compound	system	theory	remark	relative energy with respect to AbA Ba stacking [meV per unit cell]	vdW gap d_vdW (atomic plane to atomic plane) [Å]	ΔV (top vacuum − bottom vacuum) [mV]
a bilayer of boron phosphide on WSSe (Se-W-S from the bottom) in AbA Ac stacking	sites lettered from the bottom, anions in capitals, strained to a common lattice	LDA	not checked against measurements	24.99	3.634	-593.9